DFT results

- Dy4S3Br in P63/mmc: r²SCAN, for its lowest face surface energy 0.11 J/m², work function 3.75 eV